DFT results

Task: estimate the HSE06 result for PbSnS2 (P4/mmm) (remark: without LO-TO splitting).
Answer: top zone-centre optical mode 117 cm-1

Q: What does PBEsol give for Zr2Ru3Si (R-3m, rhombohedral) (remark: without LO-TO splitting)?
A: The top zone-centre optical mode is 439 cm-1.